{"formula": "tetragonal BiSr2Fr2Sb", "sg": "P4mm, tetragonal", "xc": "r2SCAN+rVV10", "size of the Bi NMR quadrupolar coupling C_Q [MHz]": 107, "highest NQR transition frequency for Bi [MHz]": 17.9, "antimony electric field gradient (V_zz) [×10²¹ V/m²]": 3.98, "asymmetry parameter η of the Sb EFG tensor": 0.00, "size of the Sb NMR quadrupolar coupling C_Q [MHz]": 52.2, "highest NQR transition frequency for Sb [MHz]": 15.7}
{"formula": "rhombohedral SnHgSe", "sg": "R3m, rhombohedral", "xc": "r2SCAN+rVV10", "splitting of the top two valence bands [eV]": 0.83}
{"formula": "tetragonal Bi4AgPt3Ba2", "sg": "P-4m2, tetragonal", "xc": "r2SCAN+rVV10", "σ_abs/V for a small spherical nanoparticle in water at λ = 400–700 nm [μm²/μm³]": 20, "σ_abs/V for a small spherical nanoparticle in water at λ = 700–1350 nm [μm²/μm³]": 7.6}
{"formula": "rhombohedral CrAlBi2O6", "sg": "R3, rhombohedral", "xc": "r2SCAN+SOC", "m_orb(Cr) for M ∥ c [μB]": -0.028, "orbital moment of Cr for a-axis magnetisation [μB]": -0.029}
{"formula": "monoclinic WIn2NaF8", "sg": "C2/m, monoclinic", "xc": "r2SCAN+U", "mean Bader charge on sodium atoms [e]": 0.92, "mean Bader charge on indium atoms [e]": 1.25, "mean Bader charge on tungsten atoms [e]": 2.71, "mean Bader charge on fluorine atoms [e]": -0.77}
{"formula": "rhombohedral CoLa2Ca", "sg": "R-3m, rhombohedral", "xc": "r²SCAN", "electronic density of states at the Fermi level N(E_F) [per eV per atom]": 0.95}
{"formula": "cubic InSr3N", "sg": "Pm-3m, cubic", "xc": "r2SCAN+rVV10", "n(In 5s) per atom summed over filled states": 1.7, "indium 5s band centre (filled states only, Fermi level at zero) [eV]": -5.05, "n(In 5p) per atom summed over filled states": 3.1, "indium 5p band centre (filled states only, Fermi level at zero) [eV]": -0.83, "n(N 2p) per atom summed over filled states": 4.8, "nitrogen 2p band centre (filled states only, Fermi level at zero) [eV]": -1.18}
{"formula": "monoclinic AgPd8Fe2", "sg": "C2/m, monoclinic", "xc": "r²SCAN", "formation enthalpy [eV atom⁻¹]": -0.12}
{"formula": "monoclinic CoPbRb2F6", "sg": "C2/m, monoclinic", "xc": "HSE06", "theoretical direct gap E_g^dir [eV]": 5.10, "theoretical energy gap including spin-orbit interaction [eV]": 4.92}
{"formula": "Na3Ca3GaP4", "sg": "P63mc", "xc": "r2SCAN+SOC", "electronic band gap at the r2SCAN+SOC level [eV]": 1.13}
{"formula": "orthorhombic IrSBr", "sg": "Pmmn, orthorhombic", "xc": "r2SCAN+rVV10", "effective mass of electrons [m_e]": 0.22}
{"formula": "tetragonal Tl2SeI2Br4", "sg": "I4/m, tetragonal", "xc": "r2SCAN+rVV10", "NN Se–Br separation [angstrom]": 2.58, "NN Se–I separation [angstrom]": 2.81, "NN Tl–Br separation [angstrom]": 3.47}
{"formula": "RbNaN4", "sg": "I41/amd", "xc": "r²SCAN", "rubidium electric field gradient (V_zz) [×10²¹ V/m²]": 1.71, "asymmetry parameter η of the Rb EFG tensor": 0.00, "size of the Rb NMR quadrupolar coupling C_Q [MHz]": 5.53, "highest NQR transition frequency for Rb [MHz]": 2.76, "sodium electric field gradient (V_zz) [×10²¹ V/m²]": 1.51, "asymmetry parameter η of the Na EFG tensor": 0.00}
{"formula": "C14H13AgF6N5P", "sg": "P-1", "xc": "r2SCAN+rVV10", "energy above the ground-state hull [meV/atom]": 258, "atomization energy per atom [eV atom⁻¹]": 4.83, "ρ_calc [g/cc]": 2.05}
{"formula": "tetragonal Bi4Pd3Ca2", "sg": "I4/mmm, tetragonal", "xc": "r2SCAN+rVV10", "σ_abs/V for a small spherical nanoparticle in water at λ = 400–700 nm [μm²/μm³]": 24, "σ_abs/V for a small spherical nanoparticle in water at λ = 700–1350 nm [μm²/μm³]": 5.0}
{"formula": "rhombohedral SnPu3Na3S8", "sg": "R-3m, rhombohedral", "xc": "r²SCAN", "resistivity × MFP, worst axis [×10⁻¹⁶ Ω m²]": 980, "transport spin polarization P_t [%]": 7}
{"formula": "C16H10N4", "sg": "P-1", "xc": "r2SCAN+rVV10", "B/G": 2.14, "longitudinal sound velocity [km/s]": 3.96, "transverse acoustic velocity [km/s]": 2.12, "Debye velocity [km/s]": 2.37, "θ_Debye [K]": 336, "κ_L,min [W/(m·K)]": 1.0}
{"formula": "tetragonal Ag2Pd4Ca", "sg": "I4/mmm, tetragonal", "xc": "r²SCAN", "hyperbolic bandwidth [eV]": 0.00, "absorptive part ε_2 of the interband dielectric function averaged from 800 to 2500 nm": 32}
{"formula": "triclinic AsHSe2", "sg": "P-1, triclinic", "xc": "r2SCAN+rVV10", "effective mass of electrons [m_e]": 0.26}
{"formula": "tetragonal NiTiBaP2", "sg": "I-4m2, tetragonal", "xc": "r²SCAN", "theoretical energy band gap [eV]": 0.06}
{"formula": "Pd2PtAg9", "sg": "P4/mmm", "xc": "r²SCAN", "ε″ (interband, 0.5 eV)": 7.4, "ε″ (interband, 0.75 eV)": 8.7, "ε″ (interband, 1 eV)": 12, "ε″ (interband, 1.25 eV)": 11, "ε″ (interband, 1.5 eV)": 15, "ε″ (interband, 2 eV)": 11}
{"formula": "orthorhombic Ba5GeSb2", "sg": "Pnma, orthorhombic", "xc": "r2SCAN+rVV10", "germanium electric field gradient (V_zz) [×10²¹ V/m²]": 4.75, "asymmetry parameter η of the Ge EFG tensor": 0.66, "size of the Ge NMR quadrupolar coupling C_Q [MHz]": 22.5, "highest NQR transition frequency for Ge [MHz]": 3.61, "antimony electric field gradient (V_zz) [×10²¹ V/m²]": 4.41, "asymmetry parameter η of the Sb EFG tensor": 0.85}
{"formula": "tetragonal RhNi6Mn", "sg": "P4/mmm, tetragonal", "xc": "r²SCAN", "ε″ (interband, 3 eV)": 15, "ε″ (interband, 5 eV)": 5.6}
{"formula": "cubic Hg3Na4CsF12", "sg": "Im-3, cubic", "xc": "r²SCAN", "cesium electric field gradient (V_zz) [×10²¹ V/m²]": 0.00, "sodium electric field gradient (V_zz) [×10²¹ V/m²]": 0.66, "asymmetry parameter η of the Na EFG tensor": 0.00, "size of the Na NMR quadrupolar coupling C_Q [MHz]": 1.66, "highest NQR transition frequency for Na [MHz]": 0.828, "fluorine electric field gradient (V_zz) [×10²¹ V/m²]": 11.7}